According to LDA, Cd substituting for Ga (site 1 of 6) in Ga2NP [Cm] (1 in 12) (remark: doubtful: it includes the strain energy of another functional's geometry) has a substitutional energy of 1.55 eV.
At the r²SCAN level, palladium on the molybdenum site in molybdenum diphosphide [Cmc21] (substituted fraction x = 1/12) shows a substitutional energy of 2.29 eV.
At the HSE06 level, Sn substituting for Al in CuZn2AlTe4 [I-42m] (1 in 5) shows a substitutional energy of 1.80 eV.
At the PBEsol level, B substituting for Si (6-fold site) in BaSi4O9 [P-6c2] (1 in 8) shows a substitutional energy of 5.23 eV.